Calculated properties

With rev-vdW-DF2, we obtain for an ordered monolayer of the amine C6H7N (R-NH2 → RNH2*, R = phenyl) on bare Mo(110) (4.77 molecules per nm², 2 per cell) (remark: not checked against measurements) a SAM formation energy per molecule vs the unfunctionalized surface and gas-phase precursor (negative if exothermic) of -1.05 eV, an area-normalized reaction energy with respect to the uncoated substrate and the vapor (negative values favorable) of -5.0 eV/nm² and a Φ_bare of 4.84 eV.